First-principles data

compound	symmetry	case	functional	remark	result
Zn<sub>2</sub>HgSSe<sub>2</sub>	I-4m2	neutral Hg on the Se site, 30-atom cell, chemical potentials of the pure elements	r²SCAN	-	formation energy E<sub>f</sub> 2.40 eV
Cd₃SSeTe	P6₃mc	O-for-S substitution (OS), 1/6 substitution	GGA-PBEsol	-	ΔE<sub>sub</sub> -0.10 eV
WZrMn<sub>2</sub>O<sub>8</sub>(010)	Cmmm	d<sub>slab</sub> = 10.5 Å	optB88-vdW	not the ground state	total magnetic moment per atom 0.67 μB/atom
Zn<sub>5</sub>PdPt<sub>4</sub>	P4/mmm	-	PET-MAD-S 1.6 (machine-learned potential)	-	shear modulus (VRH average) 61.78 GPa; Hill-averaged Young's modulus 165.0 GPa; elastic modulus C<sub>11</sub> 269.9 GPa; elastic modulus C<sub>12</sub> 100.4 GPa; elastic modulus C<sub>13</sub> 151.0 GPa; elastic modulus C<sub>33</sub> 176.5 GPa
Ga<sub>5</sub>In<sub>3</sub>Se<sub>6</sub>S<sub>2</sub>	Pm	neutral vacant Se site (site 5 of 6), periodic cell with 32 atoms	r²SCAN+D3(BJ)	-	average outward breathing displacement of the defect's nearest neighbours -0.127 Å; maximum atomic displacement in the host lattice 0.529 Å
Ni<sub>2</sub>YCaAs<sub>2</sub>	P-3m1	neutral vacant As site, 24-atom cell, chemical potentials of the pure elements	HSE	doubtful: it includes the strain energy of another functional's geometry	formation energy E<sub>f</sub> 4.25 eV
Al<sub>4</sub>Co<sub>5</sub>W(110)	P4/mmm	d<sub>slab</sub> = 5.9 Å	r²SCAN	-	vacuum work function 4.83 eV
In<sub>2</sub>BaS<sub>2</sub>Se<sub>2</sub>	Cccm	neutral Ba on the In site, periodic cell with 28 atoms	r²SCAN	-	calculated maximum gap around the Fermi energy 2.240 eV; calculated gap between the highest occupied and lowest unoccupied levels 0.000 eV